Relaxed structures from a DFT study of interstitial N at the coincidence interface of C54 TiSi2(001) with N-terminated wurtzite AlN(000-1)

They can include metastable forms and reference structures, such as a clean host or a free molecule. Learned potentials proposed many of the starting structures, and made any amorphous part.

A slab (Al36N37Si54Ti27, net moment 3.2 μB), relaxed in r2SCAN with the first 30 atoms held:
154
Lattice="9.5153 0 0 4.7153 8.2648 0 0 0 36.82" pbc="T T F"
N 11.582 5.033 13.535
N 3.676 2.253 13.556
N 5.257 5.02 13.551
N 8.428 5.037 13.63
N 9.986 7.765 13.648
N 6.824 7.767 13.685
N 6.841 2.275 13.767
N 10.032 2.282 13.76
N 13.161 7.754 13.779
Al 3.707 0.455 14.214
Al 2.186 3.245 14.186
Al 5.184 3.232 14.203
Al 3.673 5.826 14.19
Al 6.824 5.908 14.205
Al 10.04 5.924 14.163
Al 0.548 0.425 14.349
Al 6.831 0.414 14.312
Al 8.44 3.239 14.296
Si 3.765 4.089 16.39
Si 3.748 1.201 16.672
Si 6.241 5.48 16.676
Si 10.752 5.456 16.682
Si 6.358 0.007 16.789
Ti 6.246 2.646 16.754
Ti 10.914 2.659 16.809
Si 8.569 3.918 16.786
Ti 8.534 6.824 16.816
Ti 13.298 6.858 16.801
Si 6.066 8.249 16.817
Si 8.641 1.272 16.925
N 10.021 5.937 4.105
N 10.025 5.93 5.2
N 3.67 0.436 6.483
N 6.894 0.434 6.451
N 2.087 3.159 6.492
N 8.453 3.165 6.456
N 3.683 5.964 6.492
N 6.83 5.963 6.489
N 0.523 0.432 6.571
N 5.273 3.187 6.583
Al 3.616 2.225 6.842
Al 6.935 2.221 6.828
Al 5.257 5.105 6.841
Al 10.022 2.318 6.855
Al 6.87 7.753 6.856
Al 13.122 7.756 6.855
Al 10.003 8.173 6.948
Al 8.092 4.818 6.95
Al 11.933 4.827 6.955
N 10.014 2.238 8.837
N 3.699 2.272 8.836
N 6.848 2.267 8.825
N 5.255 5.001 8.835
N 8.449 5.024 8.792
N 11.569 5.036 8.795
N 6.794 7.794 8.835
N 10.005 7.754 8.789
N 13.185 7.799 8.836
Al 3.68 5.971 9.249
Al 0.516 0.434 9.343
Al 3.67 0.427 9.26
Al 6.892 0.437 9.291
Al 2.077 3.159 9.251
Al 5.277 3.178 9.308
Al 8.446 3.158 9.287
Al 10.003 5.946 9.306
Al 6.828 5.964 9.256
N 3.697 0.415 11.205
N 2.083 3.183 11.198
N 5.284 3.176 11.233
N 6.852 5.948 11.2
N 10.002 5.95 11.206
N 3.665 5.957 11.197
N 0.516 0.435 11.298
N 6.873 0.433 11.265
N 8.439 3.182 11.258
Al 5.261 5.025 11.649
Al 11.599 5.024 11.643
Al 3.682 2.258 11.653
Al 8.422 5.027 11.704
Al 6.831 7.771 11.733
Al 9.992 7.779 11.716
Al 6.853 2.269 11.751
Al 10.033 2.273 11.757
Al 13.17 7.766 11.765
Si 4.942 3.348 18.821
Ti 12.135 4.734 18.781
Ti 5.009 0.601 18.871
Si 2.698 1.999 18.873
Si 7.398 1.991 18.929
Si 9.737 3.335 18.929
Ti 7.375 4.736 18.892
Si 5.035 6.124 18.876
Si 9.793 6.128 18.887
Si 7.311 7.478 18.909
Si 12.084 7.475 18.92
Ti 9.78 0.596 19.029
Ti 2.627 0.613 21.031
Si 5.05 2.014 21.002
Si 2.586 3.357 20.991
Ti 5.007 4.719 21.023
Ti 9.748 4.747 21.039
Si 7.402 6.13 21.042
Si 12.174 6.092 21.005
Si 9.711 7.482 21.018
Ti 7.408 0.592 21.055
Si 9.79 2.019 21.087
Si 7.345 3.343 21.054
Si 4.955 7.434 21.084
Ti 3.825 2.682 23.134
Si 10.986 4.041 23.147
Ti 10.941 6.79 23.134
Si 8.576 8.181 23.129
Si 1.42 1.28 23.177
Si 6.165 1.289 23.153
Ti 8.566 2.678 23.199
Si 6.231 4.088 23.203
Si 3.778 5.411 23.16
Si 8.523 5.407 23.168
Ti 6.185 6.793 23.19
Si 13.348 8.192 23.186
Si 3.816 1.251 25.218
Si 10.936 5.384 25.248
Si 10.976 8.182 25.234
Si 8.564 1.277 25.332
Ti 6.191 2.662 25.327
Ti 10.963 2.672 25.326
Si 3.872 4.087 25.291
Si 8.546 4.097 25.347
Ti 8.548 6.812 25.286
Ti 13.338 6.798 25.324
Si 6.191 8.205 25.312
Si 6.135 5.412 25.403
Ti 5.031 0.592 27.34
Si 9.819 6.103 27.344
Si 2.809 1.891 27.384
Ti 12.12 4.652 27.446
Si 12.122 7.418 27.419
Ti 9.838 0.696 27.479
Si 7.379 1.941 27.474
Si 4.973 3.426 27.494
Si 9.676 3.392 27.456
Si 7.296 7.534 27.457
Si 4.929 6.195 27.647
Ti 7.403 4.754 27.65
Si 1.622 2.654 29.24
Si 8.577 6.848 29.351
Ti 6.53 0.241 29.481
Si 6.249 2.959 29.475
Ti 10.17 4.92 29.537
Ti 8.694 2.342 29.634
Si 12.442 6.122 29.565
Si 13.761 8.012 29.716
Si 7.708 4.697 30.326

A slab (Al36N37Si54Ti27, net moment 5 μB), relaxed in r2SCAN with the first 30 atoms held:
154
Lattice="9.5153 0 0 4.7153 8.2648 0 0 0 36.82" pbc="T T F"
N 11.582 5.033 13.535
N 3.676 2.253 13.556
N 5.257 5.02 13.551
N 8.428 5.037 13.63
N 9.986 7.765 13.648
N 6.824 7.767 13.685
N 6.841 2.275 13.767
N 10.032 2.282 13.76
N 13.161 7.754 13.779
Al 3.707 0.455 14.214
Al 2.186 3.245 14.186
Al 5.184 3.232 14.203
Al 3.673 5.826 14.19
Al 6.824 5.908 14.205
Al 10.04 5.924 14.163
Al 0.548 0.425 14.349
Al 6.831 0.414 14.312
Al 8.44 3.239 14.296
Si 3.765 4.089 16.39
Si 3.748 1.201 16.672
Si 6.241 5.48 16.676
Si 10.752 5.456 16.682
Si 6.358 0.007 16.789
Ti 6.246 2.646 16.754
Ti 10.914 2.659 16.809
Si 8.569 3.918 16.786
Ti 8.534 6.824 16.816
Ti 13.298 6.858 16.801
Si 6.066 8.249 16.817
Si 8.641 1.272 16.925
N 3.695 0.432 6.529
N 8.441 3.187 6.5
N 3.668 5.942 6.547
N 0.526 0.436 6.555
N 6.869 0.432 6.554
N 2.096 3.186 6.563
N 5.265 3.186 6.576
N 6.841 5.941 6.558
N 10.013 5.938 6.577
Al 3.642 2.224 6.866
Al 6.913 2.297 6.88
Al 10.007 2.321 6.859
Al 8.396 4.971 6.864
Al 11.655 5.005 6.869
Al 5.234 5.07 6.87
Al 13.173 7.72 6.882
Al 6.877 7.774 6.862
Al 9.947 7.809 6.881
N 6.842 2.247 8.828
N 10.022 2.239 8.833
N 3.697 2.281 8.841
N 5.268 4.997 8.841
N 8.435 5.028 8.835
N 11.573 5.024 8.845
N 6.79 7.782 8.83
N 10.029 7.77 8.829
N 13.168 7.815 8.829
Al 3.69 0.428 9.23
Al 3.665 5.951 9.217
Al 0.517 0.437 9.348
Al 6.874 0.434 9.345
Al 2.084 3.178 9.254
Al 5.274 3.176 9.316
Al 8.442 3.177 9.263
Al 6.841 5.947 9.273
Al 10.006 5.944 9.311
N 3.693 0.416 11.195
N 2.082 3.177 11.206
N 5.285 3.175 11.234
N 3.671 5.963 11.187
N 6.847 5.952 11.212
N 10.001 5.952 11.223
N 0.515 0.435 11.293
N 6.877 0.436 11.29
N 8.438 3.177 11.252
Al 11.599 5.026 11.629
Al 3.679 2.254 11.653
Al 5.258 5.029 11.65
Al 8.423 5.027 11.694
Al 6.833 7.773 11.734
Al 9.986 7.777 11.714
Al 6.856 2.273 11.764
Al 10.032 2.274 11.756
Al 13.174 7.762 11.775
Si 4.939 3.347 18.817
Ti 12.133 4.734 18.778
Ti 5.007 0.599 18.872
Si 2.695 1.996 18.873
Si 7.398 1.985 18.929
Si 9.736 3.333 18.929
Ti 7.373 4.734 18.893
Si 5.034 6.123 18.874
Si 9.794 6.128 18.886
Si 7.311 7.476 18.909
Si 12.085 7.475 18.921
Ti 9.78 0.595 19.03
Ti 2.627 0.612 21.03
Si 5.051 2.017 21.003
Si 2.595 3.352 20.982
Ti 5.008 4.716 21.015
Ti 9.747 4.747 21.037
Si 7.401 6.128 21.044
Si 12.174 6.088 21.001
Si 9.696 7.481 21.018
Ti 7.404 0.587 21.062
Si 9.79 2.016 21.088
Si 7.35 3.34 21.053
Si 4.955 7.429 21.083
Ti 3.818 2.663 23.142
Si 10.975 4.003 23.112
Ti 10.947 6.81 23.119
Si 8.584 8.21 23.145
Si 1.411 1.262 23.181
Si 6.153 1.296 23.161
Ti 8.564 2.665 23.204
Si 6.225 4.064 23.18
Si 3.789 5.397 23.153
Si 8.542 5.412 23.172
Ti 6.185 6.798 23.197
Si 13.355 8.195 23.196
Si 11.071 5.35 25.146
Si 3.782 1.252 25.306
Ti 6.216 2.667 25.334
Ti 10.979 2.663 25.31
Si 3.901 4.03 25.29
Si 8.586 4.071 25.328
Si 6.156 5.387 25.342
Ti 8.466 6.838 25.274
Ti 13.331 6.784 25.32
Si 6.151 8.24 25.336
Si 10.905 8.203 25.269
Si 8.53 1.268 25.368
Si 9.838 5.929 27.034
Ti 12.214 4.742 27.412
Si 11.993 7.434 27.368
Si 2.73 1.949 27.483
Si 7.339 1.977 27.549
Si 5.048 3.425 27.548
Si 9.78 3.369 27.461
Si 5.068 6.054 27.493
Si 7.105 7.547 27.541
Ti 4.948 0.347 27.554
Ti 9.67 0.608 27.587
Ti 7.463 4.769 27.558
Si 11.29 3.163 29.348
Ti 10.4 5.728 29.327
Si 12.988 6.505 29.428
Ti 6.774 0.416 29.56
Si 6.401 3.18 29.556
N 9.753 7.763 29.58
Ti 8.881 2.56 29.703
Si 8.079 7.244 29.743
Si 9.327 0.147 30.21
Si 8.011 4.906 30.169

A slab (Al36N37Si54Ti27, net moment 5 μB), relaxed in r2SCAN with the first 30 atoms held:
154
Lattice="9.5153 0 0 4.7153 8.2648 0 0 0 36.82" pbc="T T F"
N 11.582 5.033 13.535
N 3.676 2.253 13.556
N 5.257 5.02 13.551
N 8.428 5.037 13.63
N 9.986 7.765 13.648
N 6.824 7.767 13.685
N 6.841 2.275 13.767
N 10.032 2.282 13.76
N 13.161 7.754 13.779
Al 3.707 0.455 14.214
Al 2.186 3.245 14.186
Al 5.184 3.232 14.203
Al 3.673 5.826 14.19
Al 6.824 5.908 14.205
Al 10.04 5.924 14.163
Al 0.548 0.425 14.349
Al 6.831 0.414 14.312
Al 8.44 3.239 14.296
Si 3.765 4.089 16.39
Si 3.748 1.201 16.672
Si 6.241 5.48 16.676
Si 10.752 5.456 16.682
Si 6.358 0.007 16.789
Ti 6.246 2.646 16.754
Ti 10.914 2.659 16.809
Si 8.569 3.918 16.786
Ti 8.534 6.824 16.816
Ti 13.298 6.858 16.801
Si 6.066 8.249 16.817
Si 8.641 1.272 16.925
N 3.696 0.432 6.528
N 8.441 3.187 6.5
N 3.669 5.942 6.546
N 0.526 0.437 6.556
N 6.869 0.432 6.555
N 2.096 3.186 6.564
N 5.265 3.186 6.576
N 6.841 5.941 6.559
N 10.014 5.939 6.577
Al 3.642 2.225 6.865
Al 6.912 2.297 6.88
Al 10.008 2.322 6.859
Al 8.396 4.971 6.864
Al 11.655 5.004 6.868
Al 5.233 5.07 6.871
Al 13.173 7.72 6.882
Al 6.877 7.774 6.862
Al 9.947 7.81 6.881
N 6.842 2.248 8.828
N 10.021 2.239 8.833
N 3.698 2.28 8.841
N 5.267 4.997 8.841
N 8.435 5.028 8.835
N 11.573 5.025 8.845
N 6.791 7.782 8.83
N 10.029 7.77 8.83
N 13.168 7.815 8.829
Al 3.69 0.428 9.231
Al 3.665 5.951 9.218
Al 0.517 0.438 9.348
Al 6.874 0.435 9.345
Al 2.085 3.178 9.25
Al 5.275 3.176 9.316
Al 8.442 3.177 9.264
Al 6.841 5.947 9.272
Al 10.006 5.944 9.311
N 3.693 0.416 11.196
N 2.082 3.177 11.205
N 5.286 3.175 11.234
N 3.671 5.963 11.188
N 6.847 5.952 11.212
N 10.001 5.952 11.223
N 0.515 0.435 11.294
N 6.877 0.437 11.289
N 8.438 3.177 11.253
Al 11.599 5.026 11.628
Al 3.678 2.254 11.652
Al 5.258 5.029 11.65
Al 8.423 5.027 11.694
Al 6.833 7.773 11.734
Al 9.986 7.777 11.714
Al 6.856 2.273 11.765
Al 10.032 2.275 11.756
Al 13.173 7.762 11.775
Si 4.941 3.345 18.821
Ti 12.134 4.732 18.787
Ti 5.009 0.6 18.877
Si 2.697 1.999 18.88
Si 7.398 1.992 18.924
Si 9.736 3.336 18.929
Ti 7.374 4.739 18.887
Si 5.033 6.121 18.869
Si 9.793 6.128 18.892
Si 7.313 7.483 18.908
Si 12.084 7.473 18.921
Ti 9.779 0.598 19.023
Ti 2.631 0.608 21.04
Ti 7.403 0.594 21.048
Si 5.044 2.018 21.012
Si 7.338 3.346 21.033
Si 2.582 3.354 21.011
Ti 4.999 4.725 21.012
Ti 9.748 4.743 21.044
Si 7.402 6.129 21.039
Si 12.163 6.094 21.014
Si 9.706 7.479 21.037
Si 9.801 2.015 21.079
Si 4.964 7.431 21.064
Si 13.336 8.151 23.144
Si 1.421 1.266 23.186
Si 6.167 1.273 23.151
Ti 3.818 2.668 23.167
Ti 8.571 2.689 23.16
Si 6.216 4.093 23.166
Si 10.985 4.063 23.175
Si 3.771 5.407 23.158
Si 8.523 5.422 23.168
Ti 6.179 6.794 23.179
Ti 10.932 6.791 23.165
Si 8.582 8.183 23.171
Si 8.669 1.23 25.192
Si 3.806 1.234 25.306
Ti 6.122 2.687 25.255
Ti 10.973 2.66 25.337
Si 3.791 4.097 25.297
Si 8.538 4.069 25.305
Si 10.858 5.422 25.326
Ti 8.546 6.788 25.34
Ti 13.306 6.797 25.328
Si 6.245 8.173 25.321
Si 10.934 8.194 25.296
Si 6.116 5.4 25.352
Si 7.524 1.993 27.081
Ti 9.795 0.561 27.435
Ti 5.187 0.746 27.526
Si 2.727 1.835 27.485
Si 9.633 3.313 27.455
Si 4.862 3.503 27.454
Ti 12.001 4.587 27.459
Si 7.334 7.483 27.546
Si 12.133 7.521 27.473
Ti 7.37 4.697 27.575
Si 4.917 6.088 27.559
Si 9.741 6.215 27.551
Si 10.762 2.297 29.31
Ti 8.069 1.812 29.399
N 5.955 1.278 29.582
Ti 9.986 4.63 29.611
Si 8.231 6.484 29.574
Si 13.459 7.615 29.577
Si 5.585 2.992 29.668
Ti 10.781 7.616 29.68
Si 12.377 5.566 29.77
Si 7.516 4.254 30.205

A slab (Al36N37Si54Ti27, net moment 3.2 μB), relaxed in r2SCAN with the first 30 atoms held:
154
Lattice="9.5153 0 0 4.7153 8.2648 0 0 0 36.82" pbc="T T F"
N 11.582 5.033 13.535
N 3.676 2.253 13.556
N 5.257 5.02 13.551
N 8.428 5.037 13.63
N 9.986 7.765 13.648
N 6.824 7.767 13.685
N 6.841 2.275 13.767
N 10.032 2.282 13.76
N 13.161 7.754 13.779
Al 3.707 0.455 14.214
Al 2.186 3.245 14.186
Al 5.184 3.232 14.203
Al 3.673 5.826 14.19
Al 6.824 5.908 14.205
Al 10.04 5.924 14.163
Al 0.548 0.425 14.349
Al 6.831 0.414 14.312
Al 8.44 3.239 14.296
Si 3.765 4.089 16.39
Si 3.748 1.201 16.672
Si 6.241 5.48 16.676
Si 10.752 5.456 16.682
Si 6.358 0.007 16.789
Ti 6.246 2.646 16.754
Ti 10.914 2.659 16.809
Si 8.569 3.918 16.786
Ti 8.534 6.824 16.816
Ti 13.298 6.858 16.801
Si 6.066 8.249 16.817
Si 8.641 1.272 16.925
N 6.872 0.419 4.112
N 6.858 0.419 5.207
N 0.537 0.454 6.448
N 3.684 0.454 6.481
N 5.243 3.192 6.498
N 8.465 3.189 6.457
N 3.66 5.918 6.502
N 10.025 5.922 6.502
N 2.094 3.186 6.595
N 6.843 5.944 6.583
Al 5.189 4.982 6.849
Al 8.499 4.975 6.838
Al 6.822 7.865 6.831
Al 3.73 2.239 6.866
Al 9.973 2.234 6.854
Al 11.6 5.074 6.871
Al 6.861 2.654 6.955
Al 9.67 7.59 6.955
Al 13.51 7.591 6.952
N 6.864 2.232 8.794
N 3.66 2.273 8.849
N 10.032 2.267 8.837
N 5.272 5.03 8.841
N 8.405 5.017 8.832
N 6.813 7.764 8.823
N 10.029 7.8 8.796
N 13.146 7.802 8.792
N 11.597 4.995 8.854
Al 10.011 5.926 9.248
Al 0.529 0.448 9.299
Al 3.677 0.44 9.264
Al 6.874 0.435 9.34
Al 2.082 3.175 9.315
Al 5.255 3.182 9.256
Al 8.457 3.18 9.291
Al 3.661 5.934 9.253
Al 6.841 5.948 9.313
N 3.695 0.415 11.207
N 2.081 3.177 11.239
N 5.288 3.173 11.203
N 3.67 5.967 11.2
N 6.847 5.953 11.234
N 10.001 5.956 11.19
N 0.513 0.433 11.269
N 6.877 0.436 11.276
N 8.435 3.174 11.261
Al 5.259 5.023 11.65
Al 11.593 5.032 11.63
Al 3.686 2.256 11.655
Al 8.428 5.03 11.692
Al 6.828 7.775 11.736
Al 9.987 7.771 11.714
Al 6.85 2.275 11.764
Al 10.029 2.267 11.762
Al 13.177 7.766 11.778
Si 4.942 3.348 18.821
Ti 12.134 4.734 18.781
Ti 5.008 0.601 18.871
Si 2.697 1.998 18.873
Si 7.398 1.991 18.928
Si 9.737 3.335 18.929
Ti 7.374 4.735 18.891
Si 5.035 6.123 18.876
Si 9.792 6.127 18.887
Si 7.311 7.477 18.909
Si 12.084 7.474 18.92
Ti 9.779 0.596 19.029
Ti 2.627 0.613 21.031
Si 5.049 2.013 21.002
Si 2.586 3.356 20.991
Ti 5.007 4.718 21.023
Ti 9.748 4.746 21.039
Si 7.401 6.129 21.042
Si 12.173 6.092 21.004
Si 9.71 7.482 21.018
Ti 7.408 0.591 21.055
Si 9.79 2.018 21.087
Si 7.345 3.343 21.054
Si 4.954 7.434 21.084
Ti 3.824 2.681 23.134
Si 10.985 4.04 23.147
Ti 10.941 6.79 23.134
Si 8.576 8.18 23.129
Si 1.419 1.279 23.177
Si 6.165 1.288 23.153
Ti 8.566 2.677 23.199
Si 6.23 4.087 23.202
Si 3.777 5.41 23.159
Si 8.523 5.406 23.168
Ti 6.184 6.792 23.19
Si 13.347 8.191 23.186
Si 3.815 1.251 25.218
Si 10.935 5.384 25.249
Si 10.975 8.181 25.234
Si 8.563 1.276 25.332
Ti 6.191 2.66 25.326
Ti 10.962 2.671 25.325
Si 3.871 4.086 25.291
Si 8.545 4.096 25.347
Ti 8.548 6.811 25.286
Ti 13.337 6.797 25.323
Si 6.191 8.204 25.312
Si 6.135 5.411 25.403
Ti 5.029 0.592 27.34
Si 9.819 6.103 27.346
Si 2.808 1.89 27.384
Ti 12.119 4.651 27.446
Si 12.121 7.417 27.419
Ti 9.837 0.695 27.479
Si 7.378 1.939 27.474
Si 4.972 3.425 27.494
Si 9.675 3.391 27.456
Si 7.295 7.533 27.457
Ti 7.403 4.752 27.65
Si 4.928 6.193 27.646
Si 1.621 2.652 29.24
Si 8.574 6.844 29.352
Ti 6.53 0.239 29.481
Si 6.247 2.956 29.475
Ti 10.169 4.918 29.538
Ti 8.693 2.341 29.633
Si 12.441 6.121 29.565
Si 13.761 8.011 29.716
Si 7.706 4.694 30.326

A slab (Al36N37Si54Ti27, net moment 5.3 μB), relaxed in r2SCAN with the first 30 atoms held:
154
Lattice="9.5153 0 0 4.7153 8.2648 0 0 0 36.82" pbc="T T F"
N 11.582 5.033 13.535
N 3.676 2.253 13.556
N 5.257 5.02 13.551
N 8.428 5.037 13.63
N 9.986 7.765 13.648
N 6.824 7.767 13.685
N 6.841 2.275 13.767
N 10.032 2.282 13.76
N 13.161 7.754 13.779
Al 3.707 0.455 14.214
Al 2.186 3.245 14.186
Al 5.184 3.232 14.203
Al 3.673 5.826 14.19
Al 6.824 5.908 14.205
Al 10.04 5.924 14.163
Al 0.548 0.425 14.349
Al 6.831 0.414 14.312
Al 8.44 3.239 14.296
Si 3.765 4.089 16.39
Si 3.748 1.201 16.672
Si 6.241 5.48 16.676
Si 10.752 5.456 16.682
Si 6.358 0.007 16.789
Ti 6.246 2.646 16.754
Ti 10.914 2.659 16.809
Si 8.569 3.918 16.786
Ti 8.534 6.824 16.816
Ti 13.298 6.858 16.801
Si 6.066 8.249 16.817
Si 8.641 1.272 16.925
N 3.696 0.432 6.53
N 8.441 3.187 6.5
N 3.669 5.942 6.546
N 0.526 0.437 6.556
N 6.869 0.432 6.554
N 2.096 3.186 6.563
N 5.265 3.187 6.576
N 6.841 5.941 6.558
N 10.013 5.939 6.577
Al 3.643 2.225 6.866
Al 6.913 2.297 6.88
Al 10.008 2.322 6.859
Al 8.395 4.971 6.864
Al 11.655 5.005 6.869
Al 5.234 5.071 6.87
Al 13.173 7.72 6.882
Al 6.878 7.774 6.862
Al 9.947 7.809 6.881
N 6.842 2.248 8.828
N 10.021 2.239 8.833
N 3.698 2.281 8.841
N 5.267 4.997 8.842
N 8.436 5.028 8.835
N 11.573 5.024 8.845
N 6.79 7.783 8.83
N 10.029 7.77 8.83
N 13.169 7.815 8.829
Al 3.69 0.428 9.23
Al 3.666 5.951 9.217
Al 0.517 0.438 9.348
Al 6.874 0.435 9.345
Al 2.085 3.178 9.252
Al 5.275 3.177 9.317
Al 8.442 3.177 9.264
Al 6.841 5.947 9.271
Al 10.006 5.944 9.311
N 3.693 0.417 11.196
N 2.082 3.177 11.205
N 5.286 3.175 11.235
N 3.671 5.963 11.188
N 6.847 5.952 11.211
N 10.001 5.952 11.223
N 0.515 0.435 11.294
N 6.877 0.436 11.29
N 8.438 3.177 11.253
Al 11.599 5.026 11.628
Al 3.679 2.254 11.653
Al 5.259 5.029 11.65
Al 8.423 5.027 11.694
Al 6.833 7.773 11.733
Al 9.986 7.777 11.714
Al 6.856 2.273 11.764
Al 10.032 2.275 11.756
Al 13.173 7.762 11.775
Si 4.941 3.349 18.819
Ti 12.134 4.734 18.782
Ti 5.009 0.6 18.871
Si 2.697 1.999 18.874
Si 7.4 1.992 18.927
Si 9.736 3.337 18.93
Ti 7.374 4.737 18.891
Si 5.034 6.124 18.875
Si 9.793 6.126 18.888
Si 7.311 7.48 18.907
Si 12.085 7.475 18.92
Ti 9.779 0.597 19.027
Ti 2.632 0.612 21.033
Si 5.048 2.016 21.005
Si 2.585 3.356 20.995
Ti 5.007 4.719 21.019
Ti 9.745 4.747 21.042
Si 7.403 6.134 21.046
Si 12.171 6.089 21.003
Si 9.707 7.481 21.02
Ti 7.404 0.594 21.055
Si 9.791 2.016 21.081
Si 7.343 3.345 21.051
Si 4.958 7.431 21.078
Ti 3.823 2.674 23.145
Si 10.989 4.048 23.146
Ti 10.94 6.794 23.131
Si 8.586 8.179 23.14
Si 1.421 1.272 23.172
Si 6.166 1.302 23.161
Ti 8.577 2.695 23.186
Si 6.233 4.081 23.194
Si 3.772 5.397 23.153
Si 8.51 5.413 23.178
Ti 6.175 6.78 23.2
Si 13.344 8.189 23.164
Si 3.829 1.25 25.246
Si 8.583 1.271 25.288
Ti 6.186 2.695 25.349
Ti 10.95 2.657 25.303
Si 3.851 4.061 25.286
Si 8.584 4.099 25.346
Si 10.909 5.402 25.257
Ti 8.582 6.819 25.319
Ti 13.341 6.803 25.278
Si 6.234 8.198 25.298
Si 10.974 8.2 25.254
Si 6.154 5.393 25.427
Si 12.182 7.554 27.341
Ti 5.017 0.58 27.411
Si 2.776 1.915 27.365
Si 7.474 1.977 27.382
Ti 12.109 4.686 27.407
Si 9.877 6.16 27.438
Ti 9.869 0.675 27.459
Si 9.712 3.375 27.469
Si 5.073 6.325 27.512
Si 7.338 7.496 27.482
Si 4.946 3.281 27.64
Ti 7.475 4.757 27.647
N 4.428 4.884 28.447
Si 1.57 2.494 29.286
Si 6.109 1.926 29.374
Si 8.499 6.653 29.438
Ti 10.986 7.507 29.506
Si 13.508 7.836 29.505
Ti 8.58 2.218 29.617
Ti 10.259 4.795 29.579
Si 3.322 5.51 29.813
Si 7.777 4.575 30.269

A slab (Al36N37Si54Ti27, net moment 3.1 μB), relaxed in r2SCAN with the first 30 atoms held:
154
Lattice="9.5153 0 0 4.7153 8.2648 0 0 0 36.82" pbc="T T F"
N 11.582 5.033 13.535
N 3.676 2.253 13.556
N 5.257 5.02 13.551
N 8.428 5.037 13.63
N 9.986 7.765 13.648
N 6.824 7.767 13.685
N 6.841 2.275 13.767
N 10.032 2.282 13.76
N 13.161 7.754 13.779
Al 3.707 0.455 14.214
Al 2.186 3.245 14.186
Al 5.184 3.232 14.203
Al 3.673 5.826 14.19
Al 6.824 5.908 14.205
Al 10.04 5.924 14.163
Al 0.548 0.425 14.349
Al 6.831 0.414 14.312
Al 8.44 3.239 14.296
Si 3.765 4.089 16.39
Si 3.748 1.201 16.672
Si 6.241 5.48 16.676
Si 10.752 5.456 16.682
Si 6.358 0.007 16.789
Ti 6.246 2.646 16.754
Ti 10.914 2.659 16.809
Si 8.569 3.918 16.786
Ti 8.534 6.824 16.816
Ti 13.298 6.858 16.801
Si 6.066 8.249 16.817
Si 8.641 1.272 16.925
N 4.6 6.394 6.122
N 5.051 7.641 6.216
N 12.84 6.227 6.264
N 3.593 0.438 6.533
N 6.66 0.567 6.464
N 8.442 3.12 6.515
N 2.115 3.187 6.488
N 5.23 3.201 6.543
N 7.084 5.831 6.638
N 10.058 5.951 6.614
Al 3.665 2.273 6.839
Al 6.819 2.312 6.846
Al 11.619 4.953 6.847
Al 6.894 7.592 6.846
Al 5.578 4.918 6.871
Al 8.532 4.899 6.937
Al 9.92 7.849 6.869
Al 12.826 7.984 6.918
Al 10.047 2.549 6.95
N 10.036 2.205 8.806
N 3.686 2.252 8.845
N 11.63 5.046 8.797
N 5.239 5.051 8.783
N 6.772 7.788 8.791
N 9.966 7.763 8.842
N 13.133 7.817 8.789
N 6.845 2.279 8.87
N 8.501 4.972 8.909
Al 2.112 3.173 9.247
Al 6.875 5.935 9.211
Al 0.506 0.41 9.347
Al 3.656 0.424 9.268
Al 6.814 0.462 9.314
Al 8.436 3.141 9.311
Al 5.257 3.192 9.25
Al 10.033 5.949 9.321
Al 3.68 5.979 9.294
N 3.677 0.415 11.215
N 2.076 3.184 11.193
N 5.272 3.193 11.209
N 6.853 5.949 11.184
N 3.675 5.973 11.208
N 10.023 5.952 11.23
N 0.507 0.428 11.283
N 6.865 0.435 11.278
N 8.45 3.159 11.279
Al 3.68 2.26 11.645
Al 11.603 5.025 11.649
Al 6.842 2.277 11.736
Al 5.271 5.03 11.653
Al 8.433 5.022 11.672
Al 6.826 7.761 11.738
Al 9.981 7.777 11.713
Al 10.037 2.268 11.773
Al 13.158 7.776 11.79
Si 4.943 3.349 18.821
Ti 12.135 4.735 18.781
Ti 5.009 0.602 18.871
Si 2.698 1.999 18.873
Si 7.398 1.992 18.929
Si 9.738 3.336 18.928
Ti 7.375 4.736 18.892
Si 5.035 6.124 18.876
Si 9.793 6.128 18.887
Si 7.312 7.478 18.909
Si 12.084 7.476 18.92
Ti 9.78 0.597 19.029
Ti 2.628 0.614 21.031
Si 5.05 2.014 21.002
Si 2.587 3.357 20.991
Ti 5.008 4.72 21.023
Ti 9.749 4.747 21.039
Si 7.402 6.13 21.042
Si 12.174 6.093 21.004
Si 9.711 7.483 21.018
Ti 7.409 0.592 21.055
Si 9.791 2.019 21.087
Si 7.346 3.343 21.054
Si 4.955 7.435 21.084
Ti 3.825 2.682 23.134
Si 10.986 4.042 23.146
Ti 10.942 6.791 23.133
Si 8.577 8.182 23.129
Si 1.421 1.281 23.177
Si 6.166 1.29 23.153
Ti 8.567 2.679 23.199
Si 6.231 4.088 23.202
Si 3.779 5.411 23.159
Si 8.524 5.407 23.168
Ti 6.186 6.793 23.19
Si 13.348 8.193 23.186
Si 3.816 1.252 25.218
Si 10.937 5.385 25.248
Si 10.977 8.183 25.234
Si 8.564 1.277 25.332
Ti 6.192 2.662 25.326
Ti 10.964 2.673 25.325
Si 3.873 4.087 25.291
Si 8.547 4.097 25.346
Ti 8.549 6.812 25.286
Ti 13.338 6.798 25.323
Si 6.192 8.205 25.312
Si 6.136 5.412 25.403
Ti 5.031 0.593 27.34
Si 9.819 6.103 27.344
Si 2.81 1.892 27.384
Ti 12.121 4.653 27.446
Si 12.122 7.419 27.419
Ti 9.838 0.697 27.479
Si 7.379 1.941 27.474
Si 4.974 3.426 27.494
Si 9.677 3.393 27.456
Si 7.296 7.535 27.457
Ti 7.404 4.754 27.65
Si 4.93 6.196 27.646
Si 1.623 2.655 29.24
Si 8.575 6.846 29.352
Ti 6.533 0.243 29.481
Si 6.249 2.959 29.475
Ti 10.17 4.92 29.537
Ti 8.695 2.343 29.634
Si 12.442 6.124 29.566
Si 13.763 8.012 29.716
Si 7.708 4.696 30.326
